Calculated properties

r2SCAN+U run on UP2O7 (space group Pna21) finished: largest spin moment within a sphere = 1.70 μB, mean spin splitting in the top 1 eV of filled states = 0.000 eV, mean spin splitting in the bottom 1 eV of empty states = 0.00 eV, best other order less best altermagnet = 0.0 meV per magnetic atom
r2SCAN+U run on Na3Sc3VO8 (space group R-3m) finished: energy above hull = 46 meV/atom, density = 3.52 g/cm³
HSE06 run on C18H36N8O8S2 (space group P-1) finished: calculated least direct gap = 4.41 eV, calculated band gap with spin-orbit coupling = 4.39 eV
r²SCAN run on Ca3MgGa3 (space group Cmcm) finished: plasma frequency = 3.21 eV, rms Fermi velocity = 4.09 ×10⁵ m/s, resistivity times mean free path = 21.2 ×10⁻¹⁶ Ω m², lowest plasma frequency = 2.36 eV, highest plasma frequency = 3.82 eV, resistivity times mean free path along best axis = 15.3 ×10⁻¹⁶ Ω m²
r2SCAN+rVV10 run on CeOI (space group P4/nmm) finished: electrons per atom (filled shells, I 5p) = 5.3, band centre from the valence band top (filled shells, I 5p) = -3.61 eV
r²SCAN run on Zr3Cu4Al2 (space group C2/m) finished: energy of formation = -0.30 eV/atom
r²SCAN run on Ag2Zr(SeO3)2F2 (space group Cmce) finished: electron mass (along a) = 0.85 m_e, electron mass (along c) = 0.96 m_e, electron mass (along b) = 1.3 m_e
r2SCAN+rVV10 run on Cs2Tl2Se3 (space group C2/m) finished: distance to the next valence band = 0.74 eV
r2SCAN+rVV10 run on VHBrCl6 (space group P1) finished: electrons per atom (filled shells, V 3d) = 3.5, band centre from the valence band top (filled shells, V 3d) = -3.16 eV, electrons per atom (filled shells, H 1s) = 0.4, band centre from the valence band top (filled shells, H 1s) = -6.30 eV, electrons per atom (filled shells, Br 4p) = 4.9, band centre from the valence band top (filled shells, Br 4p) = -2.29 eV
r2SCAN+U run on MnSe2O5 (space group Pbcn) finished: field gradient Vzz (Mn) = -1.12 ×10²¹ V/m², field gradient's asymmetry (Mn) = 0.67, quadrupole coupling size (Mn) = 8.90 MHz, highest NQR line (Mn) = 2.49 MHz, field gradient Vzz (Se) = -36.7 ×10²¹ V/m², field gradient's asymmetry (Se) = 0.46
r²SCAN run on Cs3Cm(PO4)2 (space group P-3m1) finished: mean Bader charge (Cs) = 0.87 e, mean Bader charge (Cm) = 2.26 e, mean Bader charge (P) = 3.85 e, mean Bader charge (O) = -1.57 e
r²SCAN run on AlPS4 (space group I-4) finished: hole mass (in the ab plane) = 1.5 m_e, hole mass (along c) = 1.2 m_e
r2SCAN+rVV10 run on La6Ir2Se3S (space group C2/m) finished: plasma frequency = 2.05 eV, rms Fermi velocity = 2.77 ×10⁵ m/s, resistivity times mean free path = 36.7 ×10⁻¹⁶ Ω m², lowest plasma frequency = 1.48 eV, highest plasma frequency = 2.36 eV, resistivity times mean free path along best axis = 27.6 ×10⁻¹⁶ Ω m²
r2SCAN+U shifted to the HSE06 gap run on Cr2W3O12 (space group R-3) finished: refractive index at long wavelengths = 1.84, electronic permittivity = 3.40, refractive index at 589 nm = 1.88, birefringence at long wavelengths = 0.016, birefringence at 589 nm = 0.017, Abbe number = 30
r²SCAN run on Mg14NbZn (space group Amm2) finished: volume = 21.3 Å³/atom
r²SCAN run on Na2IrTeO6 (space group R3) finished: effective density of valence states at 300 K = 7.8e+20 per cm³, distance to the next valence band of its spin = 0.01 eV, distance to the valence top of the other spin = 0.20 eV
r²SCAN run on La2NTeF (space group I-4m2) finished: mean electron mass = 0.79 m_e
r²SCAN run on Hf6AuAl2 (space group P-62m) finished: volume = 20.4 Å³/atom
r²SCAN run on LuGa2 (space group Imma) finished: interband ε2 (3 eV) = 20, interband ε2 (5 eV) = 8.3
r²SCAN run on Ca2IrGa2 (space group C2/m) finished: width of hyperbolic range = 0.00 eV, mean interband ε2 from 800 to 2500 nm = 30
r2SCAN+rVV10 run on Cs2NaNpCl6 (space group I4/m) finished: net moment = 0.40 μB/atom
r2SCAN+U run on BaZnTiF7 (space group P21/c) finished: other spins edge below the valence band top = 3.16 eV, other spins edge above the conduction band bottom = 0.65 eV
r2SCAN+rVV10 run on K7NbP4 (space group Pmn21) finished: mean Bader basin volume (K) = 23.0 Å³, mean Bader basin volume (Nb) = 16.6 Å³, mean Bader basin volume (P) = 44.7 Å³
r²SCAN run on MgNi2RuC (space group P4/mmm) finished: quadrupole coupling size (Ni) = 18.2 MHz, highest NQR line (Ni) = 9.59 MHz, field gradient Vzz (Ru) = -6.60 ×10²¹ V/m², field gradient's asymmetry (Ru) = 0.00, quadrupole coupling size (Ru) = 73.5 MHz, highest NQR line (Ru) = 22.0 MHz